Calculated properties

PBEsol run on SiGe3C4 (space group P-43m), -1.5% biaxial strain in the (111) plane finished: lattice constant a = 4.473 Å, density = 5.458 g/cm³, mean distance to the nearest neighbour = 1.909 Å, shortest distance from C to its first shell of neighbours = 1.880 Å, longest distance from C to its first shell of neighbours = 1.968 Å, strain normal to the (111) plane = 0.395 %
PBEsol run on SiC3O8 (space group C2, No. 5) finished: lattice constant a = 5.928 Å, lattice constant b = 5.903 Å, lattice constant c = 5.921 Å, density = 3.079 g/cm³, mean distance to the nearest neighbour = 1.390 Å, β of the conventional cell = 90.32 °
PBEsol run on Cd3Zn3S5Se (space group P3m1, No. 156), +1% uniaxial strain parallel to [11-20] finished: lattice constant a = 3.974 Å, lattice constant c = 19.64 Å, density = 4.742 g/cm³, mean distance to the nearest neighbour = 2.382 Å, shortest distance from Zn to its first shell of neighbours = 2.306 Å, longest distance from Zn to its first shell of neighbours = 2.446 Å
PBE run on CoZnVGe2 (space group Pmma, No. 51) finished: lattice constant a = 5.249 Å, lattice constant b = 3.946 Å, lattice constant c = 7.034 Å